According to HISS, Zr substituting for Ti in a sheet of TiCl2 (1 in 12) has an ionization potential of 4.61 eV. According to HSE06 hybrid DFT, a (110) film of Fr2Se (about 15 Å thick, with Rb for the outermost Fr) has an ionization potential of 3.84 eV. At the DFT-LDA level, a 2D form of La2GeI2 [R-3m] (3 layers) shows an ionization potential of 5.06 eV. According to HSE12, the (11-20) surface of TiVMo2N4 [P-6m2] (5.6 Å film) has an ionization potential of 3.95 eV. At the r²SCAN+D3(BJ) level, a (11-20)-oriented BaMgAsH surface [P3m1] (9.0 Å film) shows an ionization potential of 4.28 eV. According to r2SCAN meta-GGA, a (010)-oriented strontium orthogermanate surface [Fddd] (10.4 Å film) has an ionization potential of 5.36 eV. At the DFT (PBEsol) level, the (100) surface of Sr2ScO3F [P4/nmm] (4.0 Å film) shows an ionization potential of 4.69 eV. According to DFT-LDA, the (100) surface of BaAl2S4 [I422] (3.8 Å film) has an ionization potential of 5.97 eV. At the optB88-vdW level, a (001)-oriented SnGe2 surface [Imma] (12.0 Å film, hydrogen-capped) shows an ionization potential of 4.48 eV. According to DFT (PBEsol), the (001) surface of PdBiSe [P213] (6.4 Å film) has an ionization potential of 4.68 eV. According to DFT-LDA, a (101)-oriented TlSe-type thallium indium telluride surface (10.8 Å film) has an ionization potential of 4.84 eV. According to DFT-LDA, a (100) surface slab of potassium trifluoromanganate (about 9 Å thick, with Br for the outermost F) has an ionization potential of 5.34 eV.